DFT results

PBE+D3(BJ) run on HfSnS2Se2 [Pm], nanosheet, 1 layer (remark: doubtful) finished: workfunction = 5.94 eV